First-principles data

Q: What does HSE06 + transition-state theory with a kT/h prefactor give for V_N near the Si3N4/GaN interface on the polar faces of GaN (6.0 Å into the GaN from interface 2, the N face, (000-1), of GaN against Si3N4, total charge +2, reaction: H in the N vacancy → the vacancy + H on a nearby anion) (remark: one path at one site in one model; not checked against measurements)?
A: The log10 of the ZPE-corrected forward rate constant in s⁻¹ at 125 °C is -16.1 and the log10 of the ZPE-corrected forward rate constant in s⁻¹ at 400 °C is -4.0.

Task: estimate the HISS + transition-state theory with a kT/h prefactor result for a regular O atom near the interface of amorphous Al2O3 on amorphous InGaZnO4 (1.2 Å into the amorphous Al2O3 from interface 1, total charge +1, reaction: O-H → H on another O, sought towards the channel's middle) (remark: one path at one site in one model; not checked against measurements).
Answer: log10 of the ZPE-corrected forward rate constant in s⁻¹ at 125 °C 9.9 and log10 of the ZPE-corrected forward rate constant in s⁻¹ at 400 °C 11.4

Task: estimate the HISS + transition-state theory with a kT/h prefactor result for a V_O defect in the vicinity of the interface between HfO2/SiO2 and Si0.5Ge0.5(001) coherently strained to Si (0.3 Å into the Si0.5Ge0.5 from interface 1, the upper (001) face of Si0.5Ge0.5 against SiO2, total charge 0, reaction: Si-Si + H2 → Si-H + H-Si) (remark: one path at one site in one model; not checked against measurements).
Answer: log10 of the ZPE-corrected forward rate constant in s⁻¹ at 125 °C -19.0, log10 of the ZPE-corrected forward rate constant in s⁻¹ at 400 °C -5.7, log10(k_rev/s⁻¹) with zero-point energy correction at 125 °C -8.5 and log10(k_rev/s⁻¹) with zero-point energy correction at 400 °C 0.5

Q: What does r²SCAN + transition-state theory with a kT/h prefactor give for an Al dangling bond (backed by three N) near the interface of Si3N4 on the polar faces of Al0.25Ga0.75N (0.7 Å into the Al0.25Ga0.75N from interface 1, the metal face, (0001), of Al0.25Ga0.75N against Si3N4, total charge 0, reaction: Al• + H2 → Al-H + H) (remark: one path at one site in one model; the H2 is bound to the site; the released atom ends up bonded, not free; not checked against measurements)?
A: The log10 of the ZPE-corrected forward rate constant in s⁻¹ at 125 °C is 7.1, the log10 of the ZPE-corrected forward rate constant in s⁻¹ at 400 °C is 9.7, the log10(k_rev/s⁻¹) with zero-point energy correction at 125 °C is 0.0 and the log10(k_rev/s⁻¹) with zero-point energy correction at 400 °C is 5.5.

Q: What does HSE06 + transition-state theory with a kT/h prefactor give for a vacant O site near the interface of the HfO2/SiO2 stack on the (001) face of Si (1.1 Å into the amorphous HfO2 from interface 2, the first interface of SiO2 with HfO2, total charge +1, reaction: H in the O vacancy → the vacancy + H on a nearby anion) (remark: one path at one site in one model; not checked against measurements)?
A: The log10 of the ZPE-corrected forward rate constant in s⁻¹ at 125 °C is -26.3 and the log10 of the ZPE-corrected forward rate constant in s⁻¹ at 400 °C is -10.1.

Q: What does HSE06 + transition-state theory with a kT/h prefactor give for a regular Ga-O bond near the interface of Al2O3 on Ga-terminated GaAs(001) (0.6 Å into the amorphous Al2O3 from interface 1, the upper cation-terminated (001) face of GaAs against Al2O3, total charge 0, reaction: Ga-O + H2 → Ga-H + H-O) (remark: one path at one site in one model; not checked against measurements)?
A: The log10 of the ZPE-corrected forward rate constant in s⁻¹ at 125 °C is 1.0, the log10 of the ZPE-corrected forward rate constant in s⁻¹ at 400 °C is 6.1, the log10(k_rev/s⁻¹) with zero-point energy correction at 125 °C is 7.9 and the log10(k_rev/s⁻¹) with zero-point energy correction at 400 °C is 10.2.

Task: estimate the HSE06+D3(BJ) + transition-state theory with a kT/h prefactor result for an O vacancy near the interface between amorphous HfO2 and monolayer MoS2, HfO2 on top (1.1 Å into the amorphous HfO2 from interface 1, total charge +2, reaction: H in the O vacancy + H on a nearby anion → the vacancy + H2) (remark: one path at one site in one model; may include a change elsewhere in the stack; the reactants have a lower arrangement; not checked against measurements).
Answer: log10 of the ZPE-corrected forward rate constant in s⁻¹ at 125 °C -0.6 and log10 of the ZPE-corrected forward rate constant in s⁻¹ at 400 °C 5.2

Q: What does HISS + transition-state theory with a kT/h prefactor give for O-vacancy defect near the interface of an amorphous Al2O3 film on amorphous InGaZn4O7 (0.7 Å into the amorphous Al2O3 from interface 1, total charge +1, reaction: H in the O vacancy → the vacancy + H on a nearby anion) (remark: one path at one site in one model; not checked against measurements)?
A: The log10 of the ZPE-corrected forward rate constant in s⁻¹ at 125 °C is -11.9 and the log10 of the ZPE-corrected forward rate constant in s⁻¹ at 400 °C is -1.5.

Task: estimate the HISS + transition-state theory with a kT/h prefactor result for a Si dangling bond (backed by two Si and one Ge) near the interface of HfO2/SiO2 on Si0.75Ge0.25(001) strained to Si (0.4 Å into the Si0.75Ge0.25 from interface 1, the upper (001) face of Si0.75Ge0.25 against SiO2, total charge 0, reaction: among the atoms of Si• + HF, a step that breaks Ge-Si, Hf-F and O-H and forms Si-F and Si-H) (remark: one path at one site in one model; a more direct path may be much lower; not checked against measurements).
Answer: log10 of the ZPE-corrected forward rate constant in s⁻¹ at 125 °C -25.7, log10 of the ZPE-corrected forward rate constant in s⁻¹ at 400 °C -9.7, log10(k_rev/s⁻¹) with zero-point energy correction at 125 °C -14.3 and log10(k_rev/s⁻¹) with zero-point energy correction at 400 °C -2.9

Q: What does HSE06 + transition-state theory with a kT/h prefactor give for O-vacancy defect near the interface of an amorphous Hf0.5Zr0.5O2 film on amorphous SiO2 (1.2 Å into the amorphous Hf0.5Zr0.5O2 from interface 1, total charge +1, reaction: H in the O vacancy → the vacancy + H on a nearby anion) (remark: one path at one site in one model; not checked against measurements)?
A: The log10 of the ZPE-corrected forward rate constant in s⁻¹ at 125 °C is -24.3, the log10 of the ZPE-corrected forward rate constant in s⁻¹ at 400 °C is -8.8, the log10(k_rev/s⁻¹) with zero-point energy correction at 125 °C is 7.1 and the log10(k_rev/s⁻¹) with zero-point energy correction at 400 °C is 9.7.

Q: What does r²SCAN + transition-state theory with a kT/h prefactor give for a •Si≡SiO2 dangling-bond center close to the interface between SiO2 and (110)-oriented Si0.75Ge0.25 biaxially strained to Si (1.4 Å into the amorphous SiO2 from interface 1, total charge -1, reaction: Si-H + H in a bond of the channel → bare Si + H2) (remark: one path at one site in one model; the bonds that change differ from those named; the same calculation in HSE06 missed its lab check)?
A: The log10 of the ZPE-corrected forward rate constant in s⁻¹ at 125 °C is -11.5 and the log10 of the ZPE-corrected forward rate constant in s⁻¹ at 400 °C is -1.3.

Task: estimate the HSE06 + transition-state theory with a kT/h prefactor result for an N dangling bond (backed by three Ga) near the interface of SiO2 on the polar faces of GaN (0.9 Å into the GaN from interface 2, the N face, (000-1), of GaN against SiO2, total charge 0, reaction: N• + H2 → N-H + H) (remark: one path at one site in one model; a higher saddle may be missing; not checked against measurements).
Answer: log10 of the ZPE-corrected forward rate constant in s⁻¹ at 125 °C -1.8, log10 of the ZPE-corrected forward rate constant in s⁻¹ at 400 °C 4.5, log10(k_rev/s⁻¹) with zero-point energy correction at 125 °C -7.3 and log10(k_rev/s⁻¹) with zero-point energy correction at 400 °C 1.2

Task: estimate the r²SCAN + transition-state theory with a kT/h prefactor result for silicon dangling bond with two Si neighbors and one O neighbor, near the interface between Si(001) and SiO2 (1.2 Å into the Si from interface 1, total charge 0, reaction: Si-H → bare Si + H in a nearby bond) (remark: one path at one site in one model; the same calculation in HSE06 missed its lab check).
Answer: log10 of the ZPE-corrected forward rate constant in s⁻¹ at 125 °C -22.4, log10 of the ZPE-corrected forward rate constant in s⁻¹ at 400 °C -7.8, log10(k_rev/s⁻¹) with zero-point energy correction at 125 °C 6.9 and log10(k_rev/s⁻¹) with zero-point energy correction at 400 °C 9.6

Task: estimate the r²SCAN + transition-state theory with a kT/h prefactor result for O-vacancy defect near the interface of an amorphous HfO2 film on amorphous In2O3 (0.3 Å into the amorphous In2O3 from interface 2, total charge +1, reaction: H in the O vacancy → the vacancy + H on a nearby anion) (remark: one path at one site in one model; not checked against measurements).
Answer: log10 of the ZPE-corrected forward rate constant in s⁻¹ at 125 °C -3.0 and log10 of the ZPE-corrected forward rate constant in s⁻¹ at 400 °C 3.7

Q: What does LC-ωPBE + transition-state theory with a kT/h prefactor give for a threefold-coordinated Si atom with one dangling bond and three Si neighbours, near the interface between Al2O3 and Si(001) (0.5 Å into the Si from interface 2, the lower (001) face of Si against Al2O3, total charge 0, reaction: Si• + H2 → Si-H + H) (remark: one path at one site in one model; the released atom ends up bonded, not free; the same calculation in HSE06 missed its lab check)?
A: The log10 of the ZPE-corrected forward rate constant in s⁻¹ at 125 °C is 2.6, the log10 of the ZPE-corrected forward rate constant in s⁻¹ at 400 °C is 7.1, the log10(k_rev/s⁻¹) with zero-point energy correction at 125 °C is 2.1 and the log10(k_rev/s⁻¹) with zero-point energy correction at 400 °C is 6.7.

Q: What does r²SCAN+rVV10 + transition-state theory with a kT/h prefactor give for a regular Al-O bond near the interface of amorphous Al2O3 on amorphous In3GaZn2O8 (0.1 Å into the amorphous In3GaZn2O8 from interface 1, total charge 0, reaction: Al-O + H2 → Al-H + H-O) (remark: one path at one site in one model; not checked against measurements)?
A: The log10 of the ZPE-corrected forward rate constant in s⁻¹ at 125 °C is -16.3, the log10 of the ZPE-corrected forward rate constant in s⁻¹ at 400 °C is -4.1, the log10(k_rev/s⁻¹) with zero-point energy correction at 125 °C is 0.6 and the log10(k_rev/s⁻¹) with zero-point energy correction at 400 °C is 5.9.